Computed values

formula & case & method & remark & result \\
\hline
Si(111) covered by 1 ML H (one per top Si atom) & etch step (*Si)GeF3 + HF(g) + H2O(g) → *SiH + GeF4(g) + H2O(g) (HF breaking the last Ge-Si back bond, with H2O as the proton's relay), 1.15 nm² slab cell & r²SCAN+rVV10 & - & zero-point correction to the activation barrier from the adsorbed state -0.13 eV; ZPVE correction to the saddle-point energy relative to isolated reactants 0.05 eV; zero-point-energy correction to the reactant co-adsorption energy before reaction 0.18 eV; ΔZPE of reaction (separated reactants → separated products) 0.01 eV \\
hydroxylated monoclinic HfO2(001), with 7.6 bridging OH per nm² & reaction O-H* + O-MoO2Cl* → (O)2MoO2* + HCl (later ligand exchange; following O-H* + MoO2Cl2 → O-MoO2Cl* + HCl; the grafted Mo is bonded to two O and one OH of the surface), 1.06 nm² cell & r²SCAN+rVV10 & the saddle covers only part of the step & ZPE contribution to the activation energy 0.00 eV \\
β-Si3N4(0001) with 6.0 NH2 and 6.0 NH per nm² & etch step (*N)2(*NH)SiBr + HF(g) + H2O(g) → (*N)2SiBrF···*NH2 + H2O(g) (HF adding across the Si-N back bond (to *NH), with H2O as the proton's relay), 1.50 nm² cell & r²SCAN+rVV10 & - & ZPE correction to the activation energy from the adsorbed state -0.11 eV; ΔE_ZPE of the transition state vs. separated reactants 0.07 eV; ZPVE correction to ΔE_coads of the two molecules in the pre-reaction state 0.18 eV \\
clean Si(001)-2×1, with one As atom in the nearest like top site that isn't bonded to the site & reaction PH3(g) → PH2* + H* (dissociative adsorption) at the two atoms of one dimer (bare Si and bare Si), 2.36 nm² cell & r²SCAN+rVV10 & the adsorbed state is at another site & zero-point energy correction to the activation energy from the adsorbed state -0.09 eV; zero-point energy correction to the adsorption energy before reaction 0.09 eV \\
α-cristobalite SiO2(101) with a single-silanol density of 4.9 nm⁻² & reaction O-SiHCl2* + NH2 → O-SiCl2* + NH3 (hydrogen abstraction by a radical; following O-H* + SiHCl3 → O-SiHCl2* + HCl; the grafted Si is bonded to one O of the surface), A_cell = 1.63 nm² & r²SCAN+rVV10 & - & zero-point energy correction to the activation barrier from the adsorbed state 0.01 eV; change in zero-point energy from the separated reactants to the transition state 0.02 eV; ΔZPE (separated reactants → separated products) 0.16 eV \\
hydroxylated hexagonal La2O3(0001), with 10.0 OH per nm² & reaction O-H* + Hf(NMe2)4 → O-Hf(NMe2)3* + HNMe2 (first ligand exchange), 1.20 nm² cell & r²SCAN+rVV10 & - & zero-point energy correction to the activation energy from the adsorbed state -0.06 eV; ΔE_ZPE of the TS with respect to the separated reactants -0.06 eV; zero-point energy correction to the adsorption energy before reaction 0.00 eV; ΔZPE of reaction (separated reactants → separated products) 0.08 eV \\
Si(001)-(2×1) with its surface layer replaced by Ge, otherwise H-covered & reaction SiH2* → Si* + H2(g) (elimination from an adsorbed fragment; the group's H leaves with one of its own H atoms) bridging neighbouring atoms of two dimers in one row (Ge and Ge), in-plane supercell area 2.36 nm² & r²SCAN+rVV10 & - & ZPE contribution to the activation energy -0.12 eV; change in the reaction energy on including ZPE, with the products fully separated -0.15 eV \\
hydroxylated α-Al2O3(0001) with 15.3 bridging OH/nm² & reaction O-H* + O-SiH2(NHtBu)* → (O)2SiH2* + tBuNH2 (later ligand exchange; following O-H* + SiH2(NHtBu)2 → O-SiH2(NHtBu)* + tBuNH2; the grafted Si is bonded to one O of the surface), in-plane supercell area 1.37 nm² & r²SCAN+rVV10 & - & ZPE contribution to the activation energy -0.09 eV \\